Calculated properties

[r2SCAN] Si₅C₃ (P3m1, #156), neutral lithium interstitial defect, 32-atom simulation cell, Si-rich chemical potentials: formation energy = 0.6 eV
[r2SCAN+D3(BJ)] anti-ReO3-type Na₃N, neutral vacant sodium site, 32-atom simulation cell, N-rich chemical potentials (remark: doubtful: it includes the strain energy of another functional's geometry): formation energy = 2.3 eV
[optB88-vdW] Rh4Zn3Sb (I4/mmm), neutral Zn-on-Sb antisite, 32-atom cell, from the pure elements (remark: doubtful: it includes the strain energy of another functional's geometry): formation energy = -0.3 eV
[r2SCAN+rVV10] In₇GaPAs₇ (P1, #1), neutral vacant arsenic site (site 2 of 7), relative to the pure elements, supercell of 32 atoms (remark: doubtful: it includes the strain energy of another functional's geometry): formation energy = 2.9 eV
[optB88-vdW] CoPtNi₃Al₃ (Pm, #6), neutral vacant aluminum site (site 1 of 3), relative to the pure elements, supercell of 24 atoms (remark: doubtful: it includes the strain energy of another functional's geometry): formation energy = 2.3 eV
[PBEsol] In₂GaAlP₄ (Pm, #6), neutral vacant phosphorus site (site 3 of 8), relative to the pure elements, supercell of 32 atoms: formation energy = 3.5 eV
[r2SCAN+D4] H₂Cd₂O₃, neutral vacant hydrogen site in a sheet, relative to the pure elements, supercell of 28 atoms: formation energy = 2.9 eV
[r2SCAN+rVV10] ScMnPt2 (P4/mmm), neutral Mn vacancy, 32-atom cell, from the pure elements: formation energy = 1.5 eV
[AM05] Hf₃CrAl₃Ge₂ (P31m, #157), neutral vacant hafnium site, relative to the pure elements, supercell of 27 atoms (remark: doubtful: it includes the strain energy of another functional's geometry): formation energy = 2.7 eV
[MACE-MPA-0 (machine-learned potential)] ordered Sn₀.₂₅Ge₀.₃₇₅Si₀.₃₇₅ (Amm2, #38), neutral germanium-on-tin antisite, relative to the pure elements, supercell of 32 atoms: formation energy = -0.2 eV
[PET-MAD-S 1.6 (machine-learned potential)] CdZn2STe2 (C222), neutral Cd-on-Zn antisite, 24-atom cell, from the pure elements: formation energy = 0.0 eV
[r2SCAN+SOC] Pb3SnS4 (P-1), neutral S vacancy (next to 4 Pb and 2 Sn), 32-atom cell, from the pure elements (remark: doubtful: it includes the strain energy of another functional's geometry): formation energy = 1.9 eV